{"compound": "4H-silicon carbide", "system": "gadolinium incorporated on the silicon sublattice, on the 2a site with 4 C neighbours at a mean 1.88 Å", "method": "DD-RSH-CAM", "remark": "this method missed its lab check on levels", "spectral width of the emission at T = 300 K (e⁻ capture, initial q = 0) [eV]": 0.48}
{"compound": "c-silicon", "system": "substitutional chromium atom, neutral, 2 unpaired electrons, 1e20 defects/cm³", "method": "PBEsol (partly with r²SCAN force constants) + T-matrix and Boltzmann transport", "remark": "the same calculation in r2SCAN missed its lab check; leaves out scattering by the defect's spin or reorientation; from a small supercell, whose images affect the defect strongly", "lattice thermal conductivity κ_L at 300 K for a boundary mean free path of 20 nm [W m-1 K-1]": 11.2, "lattice thermal conductivity κ_L at 300 K for a boundary mean free path of 100 nm [W m-1 K-1]": 20.5, "lattice thermal conductivity κ_L at 300 K for a boundary mean free path of 1000 nm [W m-1 K-1]": 33.7}